formula	symmetry	functional	calculated band gap [eV]
rhombohedral B$_{2}$NP	R3m, rhombohedral	DFT (r2SCAN)	0.51